Computed values

Task: estimate the DFT-r2SCAN result for a two-dimensional crystal of rhombohedral CrCl3 (R-3) (2 layers).
Answer: magnetic moment 0.75 μB/atom

Task: estimate the DFT-r2SCAN result for the (110) face of Hf3TaMn4 (P4/mmm) (10.9 Å film).
Answer: magnetic moment 0.67 μB/atom

Q: What does DFT-r2SCAN give for the (100) surface of RbCrCl3 (C2/c) (12.0 Å film) (remark: not the ground state)?
A: The magnetic moment is 0.80 μB/atom.

Q: What does DFT-PBEsol give for a (10-10)-oriented film of Mg6MnGa2 (about 14 Å thick (on the ordered crystal's own axes), with In for the outermost Ga)?
A: The magnetic moment is 0.36 μB/atom.

Q: What does optPBE-vdW give for the (110) face of LaTa2Fe3 (P4/mmm) (8.6 Å film)?
A: The magnetic moment is 0.37 μB/atom.

Q: What does DFT-r2SCAN give for the (100) face of Nb5Fe (Cmmm) (9.1 Å film)?
A: The magnetic moment is 0.18 μB/atom.

Task: estimate the MVS result for Ag6NiRh2Au3 (Cmmm).
Answer: magnetic moment 0.18 μB/atom

Task: estimate the DFT-HSE06 result for the (110) face of CoAgCu4 (P4mm) (3.7 Å film).
Answer: magnetic moment 0.31 μB/atom

Task: estimate the DFT-PBEsol result for the (001) face of LaFeAl4 (Pmma) (6.9 Å film).
Answer: magnetic moment 0.26 μB/atom

Q: What does DFT-PBEsol give for V3RuTe6 (R-3) (remark: not the ground state)?
A: The magnetic moment is 0.51 μB/atom.

Q: What does DFT-PBEsol give for the (110) face of BaVS3 (C222_1) (11.4 Å film)?
A: The magnetic moment is 0.09 μB/atom.

Q: What does DFT-HSE06 give for Mn2Fe5 (P-1)?
A: The magnetic moment is 3.16 μB/atom.

Q: What does HSE06+D3(BJ) give for a two-dimensional crystal of Ti3VTe8 (R-3m) (2 layers) (remark: doubtful: the cells may be in different spin or electronic states, so their differences needn't come from the stated change)?
A: The magnetic moment is 0.16 μB/atom.

Q: What does SCAN+rVV10 give for V2TaNbO8 (Immm)?
A: The magnetic moment is 0.33 μB/atom.

Q: What does DFT-PBEsol give for a (010)-oriented film of TiPt2 (about 8 Å thick, with Pd for the outermost Pt)?
A: The magnetic moment is 0.12 μB/atom.

Task: estimate the DFT-HSE06 result for the (001) face of CrSbS3 (Pnma) (18.8 Å film).
Answer: magnetic moment 0.60 μB/atom